Computed values

KAgSe in P4/nmm, +1.8% shear strain between [001] and [110] | TASK | calculated lowest direct band-gap energy E_dir: 2.016 eV
In2PSb in C2/m | DFT-HSE06 | E_form: 0.00 eV atom⁻¹